Crystal  Space group  Method  Result
L12 MnNi3  No. 221  PBEsol  Debye temperature from elastic constants 525.5 K
Cd2Mg6S5Se3  No. 156  PBEsol  CBM effective mass 0.21 m_e